formula  case  method  remark  result
α-cristobalite SiO2(101) with 4.9 single silanols per nm²  O atom (in a molecule with no bond to the surface; bonded to C; accepting 2 H bonds from O) of intact adsorbed butanal, coverage 0.61 per nm²  r2SCAN ΔSCF on r2SCAN+rVV10 geometries  its lab check passed, but had no case like this; at best metastable, as a reacted form is lower  binding energy Eb of the oxygen 1s level with respect to the vacuum level of the surface without adsorbates (calibrated to one measured line) 538.74 eV; O 1s core-level shift with respect to the substrate line 0.76 eV; initial-state component of the O 1s binding energy shift with respect to the substrate line 0.79 eV; final-state component of the O 1s CLS (referenced to the substrate line) -0.03 eV
bare, unpassivated (0001) surface of the α polymorph of Al₂O₃  surface O atom (bonded to H and 3 Al; 0.1 Å below the adsorbate-free surface's top heavy atom) beside reacted HI (split into I (on Al) and H (on O)), coverage 0.73 per nm²  HSE06 ΔSCF on r2SCAN+rVV10 geometries  its lab check passed, but had no case like this; other products may be lower  binding energy Eb of the oxygen 1s level with respect to the vacuum level of the surface without adsorbates (calibrated to one measured line) 537.82 eV; O 1s core-level shift with respect to the substrate line 2.59 eV
hydroxylated (1̄11) surface of monoclinic HfO₂ with 2.3 terminal and 2.3 bridging OH groups per nm²  surface O atom (bonded to 3 Hf, and to Hf of the adsorbate; 1.2 Å below the adsorbate-free surface's top heavy atom) beside the adsorbed product of the step (O)2Hf(NMe2)2* + H2O → (O)2Hf(NMe2)(OH)* + HNMe2 (earlier: Hf(NMe2)4 binds at O-H and loses NMe2 as HNMe2, then the grafted group loses NMe2 as HNMe2 to another O-H), coverage 0.76 per nm²  r2SCAN ΔSCF on r2SCAN+rVV10 geometries  its lab check passed, but had no case like this; the product may have lower forms  binding energy Eb of the oxygen 1s level with respect to the vacuum level of the surface without adsorbates (calibrated to one measured line) 535.17 eV; O 1s core-level shift with respect to the substrate line -0.04 eV; initial-state component of the O 1s binding energy shift with respect to the substrate line 0.01 eV; final-state component of the O 1s CLS (referenced to the substrate line) -0.05 eV